[WC] tetragonal Zr3GeO8 (No. 121), at 4.5 GPa: hole effective mass mh* harmonically averaged over directions = 1.868 m_e
[OFR2] trigonal GaLaN2 (No. 152): hole effective mass mh* harmonically averaged over directions = 1.243 m_e
[GGA-PBEsol] monoclinic Sc3AsS3 (No. 8) (remark: doubtful): hole effective mass mh* harmonically averaged over directions = 1.711 m_e
[r²SCAN] orthorhombic Ti4MgCaO10 (No. 38), +1% uniaxial strain along [001], other dimensions held: hole effective mass mh* harmonically averaged over directions = 2.354 m_e, E(ε) − E(0) = 0.539 meV atom⁻¹, σ (uniaxial, tension positive) = 1.226 GPa
[TASK] hexagonal Lu2Mg2O5 (No. 194): hole effective mass mh* harmonically averaged over directions = 1.788 m_e, median optical transition energy = 11.78 eV
[rev-vdW-DF2] orthorhombic S (No. 63), at 6 GPa: hole effective mass mh* harmonically averaged over directions = 0.319 m_e
[LDA] LiBSe2 (I-42d), -0.5% uniaxial strain along [001]: hole effective mass mh* harmonically averaged over directions = 0.355 m_e, median optical transition energy = 5.804 eV, E(ε) − E(0) = 0.047 meV atom⁻¹, σ (uniaxial, tension positive) = -0.155 GPa
[rMS-RPBEl] monoclinic CaSr2Ba3O6 (No. 5): hole effective mass mh* harmonically averaged over directions = 2.209 m_e
[SCAN] BiMoN3 (Ama2), +2% uniaxial strain along [100], other dimensions held: hole effective mass mh* harmonically averaged over directions = 0.473 m_e
[rVV10] monoclinic C13H10N4O5 (No. 5), +3% biaxial strain in the (010) plane (remark: doubtful): hole effective mass mh* harmonically averaged over directions = 4.699 m_e
[optB88-vdW] orthorhombic MgCaO2 (No. 59): hole effective mass mh* harmonically averaged over directions = 0.917 m_e
[mTASK] LaAlP2O6 (R-3m), at 10 GPa (remark: doubtful): hole effective mass mh* harmonically averaged over directions = 2.627 m_e
[M06-SX] monoclinic SrO2 (No. 15), +0.75% shear strain between [010] and [001] (remark: doubtful: the differences between the cells may be largely numerical noise or rounding): hole effective mass mh* harmonically averaged over directions = 1.579 m_e
[GGA-PBEsol] monoclinic Zn5SnSeTe5 (No. 8): hole effective mass mh* harmonically averaged over directions = 0.472 m_e
[GFN1-xTB (tight binding)] orthorhombic W3MoS8 (No. 44), -0.5% uniaxial strain along [100]: hole effective mass mh* harmonically averaged over directions = 1.004 m_e
[GGA-PBEsol] rhombohedral CaRb2Se2O8 (No. 166), -1.5% biaxial strain in the (0001) plane (remark: doubtful): hole effective mass mh* harmonically averaged over directions = 3.224 m_e
[vdW-DF] InAl4P2As3 (Imm2): hole effective mass mh* harmonically averaged over directions = 0.407 m_e
[MN15-L] trigonal Al2Ca2Te5 (No. 164): hole effective mass mh* harmonically averaged over directions = 0.515 m_e
[AM05] rhombohedral AgCa2LiCl6 (No. 146), +2% biaxial strain in the (0001) plane, other dimensions held: hole effective mass mh* harmonically averaged over directions = 3.145 m_e, E(ε) − E(0) = 4.168 meV atom⁻¹, average in-plane normal stress (+ tensile, − compressive) = 1.300 GPa
[HSE] trigonal MnLiKCl6 (No. 149) (remark: doubtful): hole effective mass mh* harmonically averaged over directions = 5.885 m_e
[SCAN] rhombohedral CsClF2 (No. 166) (remark: doubtful): hole effective mass mh* harmonically averaged over directions = 4.149 m_e
[r²SCAN+D3(BJ)-ATM] monoclinic LiH4PCO3 (No. 14), +2.4% uniaxial strain along [010], other dimensions held: hole effective mass mh* harmonically averaged over directions = 4.032 m_e, E(ε) − E(0) = 0.764 meV atom⁻¹, σ (uniaxial, tension positive) = 1.152 GPa
[AM05] monoclinic LuLa2Mg3N3O3 (No. 12) (remark: doubtful): hole effective mass mh* harmonically averaged over directions = 0.920 m_e
[GLLB-SC] triclinic SnBe2GePAs3 (No. 1), at 1 GPa: hole effective mass mh* harmonically averaged over directions = 0.207 m_e
[LAK] CdZn3O4 (Cm): hole effective mass mh* harmonically averaged over directions = 0.564 m_e
[rSCAN] monoclinic PtZrS4 (No. 10), -1% uniaxial strain along [001]: hole effective mass mh* harmonically averaged over directions = 0.623 m_e
[SG4] hexagonal ZnTe (No. 181), -2% biaxial strain in the (10-10) plane: hole effective mass mh* harmonically averaged over directions = 0.109 m_e, E(ε) − E(0) = 6.961 meV atom⁻¹, average in-plane normal stress (+ tensile, − compressive) = -2.200 GPa; vs experiment: unstrained ZnTe (zinc blende, F-43m): hole mass = 0.6 m_e (single value)
[GGA-PBEsol] Na2ScInCl6 (R3), +0.75% uniaxial strain along [1-100] (remark: doubtful): hole effective mass mh* harmonically averaged over directions = 7.212 m_e
[TASK] tetragonal Ga2CaS4 (No. 87) (remark: doubtful): hole effective mass mh* harmonically averaged over directions = 0.920 m_e
[mBEEF] rhombohedral Cd4RbP2As (No. 166) (remark: doubtful: the gap is so narrow that the bands may be inverted): hole effective mass mh* harmonically averaged over directions = 0.065 m_e
[r²SCAN] triclinic HgLi2SiSSe3 (No. 1), P1 order with 50% unlike pairs (remark: doubtful): hole effective mass mh* harmonically averaged over directions = 0.813 m_e
[r²SCAN] orthorhombic Bi2NiCs2 (No. 63) (remark: doubtful): hole effective mass mh* harmonically averaged over directions = 2.685 m_e